Computed values

crystal & space group & system & theory & remark & result \\
\hline
Sn$_{2}$SO & - & sheet, -2% in-plane biaxial strain & RPBE & doubtful & conduction band minimum below the vacuum level 3.4 eV \\
monoclinic ReMo$_{2}$WS$_{8}$ & Cm & uniaxial strain ∥ [010]: -4.5%, transverse dimensions constant & optB88-vdW & - & calculated E$_{g}$ 0.0 eV \\
full-Heusler TiFe$_{2}$Sn & - & biaxially strained by -0.8% in the (001) plane & rSCAN & - & strain energy per atom 2.134 meV atom⁻¹; mean biaxial stress (tension positive) -3.382 GPa \\
akimotoite (MgSiO3) & R-3 & at 2.5 GPa & rSCAN & - & effective mass of electrons 0.41 m_0 \\
Nb2V2MnC3 & P63/mmc & - & PBE & - & calculated band gap on the k-point mesh, which may exceed the true gap (0 if below 0.1 eV) 0.00 eV \\
LiCr$_{2}$InF$_{8}$ & I422 & biaxially strained by -1.2% in the (001) plane & PBE & - & unit-cell parameter a 5.231 Å; c-axis length 10.49 Å; ρ$_{calc}$ 4.370 g/cm3; mean nearest-neighbor separation 2.031 Å; shortest In–X distance (X in the first shell) 2.231 Å; distance from In to its farthest first-shell neighbor 2.231 Å \\
InS & - & sheet & PBE & - & mean in-plane stiffness (2D Young's modulus) 53.88 N/m \\
Cd2AlNbS6 & R3 & -0.75% biaxial strain in the (11-20) plane & PBE & doubtful & hole conductivity effective mass (directional harmonic mean) 0.411 m_0 \\
V$_{3}$Ti$_{2}$Ge$_{3}$ & P6$_{3}$/mcm & - & PBEsol & - & magnetic moment per atom 0.3 μB/atom \\
NiCuMg & P3m1 & on the lattice of NiCuIn & LDA & - & density of states within about 0.2 eV of the Fermi energy 0.606 states/eV per atom \\
moncheite (PtTe$_{2}$) & - & biaxially strained by -0.5% in the (10-10) plane & MACE-MPA-0 (machine-learned potential) & - & lowest optical phonon frequency at Γ (imaginary shown as negative) 99.78 cm⁻¹ \\
Ga3AsSb2 & Imm2 & -0.8% uniaxial strain along [100] & TPSS & - & calculated E$_{g}$ 0.0 eV \\